DFT results

We ran r2SCAN meta-GGA on trigonal GaBaSiH [P3m1] and found that its net magnetic moment is 0.0 μB per atom. We ran r2SCAN meta-GGA on Nb2CAs MAX phase and found that its net magnetic moment is 0.0 μB per atom. We ran DFT (PBEsol) on hexagonal Ni2Mg3Ca [P6/mmm] and found that its net magnetic moment is 0.0 μB per atom. We ran r2SCAN meta-GGA on tetragonal Ag3CuMg5Dy [P4mm] (remark: 4f moments left out) and found that its net magnetic moment is 0.0 μB per atom. We ran r2SCAN meta-GGA on tetragonal Cu2Si3P5 [I-4m2] and found that its net magnetic moment is 0.0 μB per atom. When rhombohedral AlIr2Li5Si2 [R-3m] is calculated with r2SCAN meta-GGA, the net magnetic moment is 0.0 μB per atom. When cubic AgI [F-43m] is calculated with r2SCAN meta-GGA, the net magnetic moment is 0.0 μB per atom. When cubic BiRhZr [F-43m] is calculated with rev-vdW-DF2, the net magnetic moment is 0.0 μB per atom. We ran r2SCAN meta-GGA on tetragonal Ni2LiB2 [I4_1/amd] and found that its net magnetic moment is 0.0 μB per atom. We ran r2SCAN meta-GGA on triclinic RbSb2PO12S2 [P-1] and found that its net magnetic moment is 0.0 μB per atom. When tetragonal BeNH [P4/nmm] is calculated with r²SCAN+rVV10, the net magnetic moment is 0.0 μB per atom. We ran r²SCAN+rVV10 on tetragonal KIBr2Cl2 [I4cm] and found that its net magnetic moment is 0.0 μB per atom. When hexagonal GaMgCa [P-62m] is calculated with r2SCAN meta-GGA, the net magnetic moment is 0.0 μB per atom. When triclinic Sr3OI4 [P-1] is calculated with r²SCAN+rVV10, the net magnetic moment is 0.0 μB per atom. When orthorhombic TaCsB2O6 [Amm2] is calculated with DFT (PBEsol), the net magnetic moment is 0.0 μB per atom. When ScRh3Si7 [R-3c] is calculated with r2SCAN meta-GGA, the net magnetic moment is 0.0 μB per atom. We ran r²SCAN+rVV10 on rhombohedral Bi2GeSe4 [R-3m] and found that its net magnetic moment is 0.0 μB per atom. When orthorhombic Pb2CoAc [Cmcm] is calculated with DFT (PBEsol), the net magnetic moment is 0.0 μB per atom. When NaSbSe2 [Cc] is calculated with r²SCAN+rVV10, the net magnetic moment is 0.0 μB per atom. When tetragonal RbBF4 [I-42m] is calculated with r²SCAN+rVV10, the net magnetic moment is 0.0 μB per atom. When monoclinic RuAsP [P2/m] is calculated with r²SCAN+rVV10, the net magnetic moment is 0.0 μB per atom. When cubic Ga8Ni3Mo2 [I-43d] is calculated with r2SCAN meta-GGA, the net magnetic moment is 0.0 μB per atom. When monoclinic TaCuNa2O4 [P2/c] is calculated with r2SCAN meta-GGA, the net magnetic moment is 0.0 μB per atom. When trigonal ScLu3S2Cl4 [P3m1] is calculated with r²SCAN+rVV10, the net magnetic moment is 0.0 μB per atom. We ran r²SCAN+rVV10 on trigonal AlZn2PS2 [P3m1] and found that its net magnetic moment is 0.0 μB per atom. We ran r2SCAN meta-GGA on Cs3AgSi4 [Pmmn] and found that its net magnetic moment is 0.0 μB per atom. We ran r²SCAN+rVV10 on CaHgOBr2 [P21/c] and found that its net magnetic moment is 0.0 μB per atom. When cubic InCoNa2H6 [Fm-3m] is calculated with r2SCAN meta-GGA, the net magnetic moment is 0.0 μB per atom. When cubic BiPd2Tb [Fm-3m] is calculated with r2SCAN meta-GGA (remark: 4f moments left out), the net magnetic moment is 0.0 μB per atom. When orthorhombic ZrCuKS3 [Cmcm] is calculated with r2SCAN meta-GGA, the net magnetic moment is 0.0 μB per atom. We ran r²SCAN+D4 on trigonal Nb2SeSCl2 [P3m1] and found that its net magnetic moment is 0.0 μB per atom. We ran r²SCAN+rVV10 on NaBBr4 [I-42m] and found that its net magnetic moment is 0.0 μB per atom.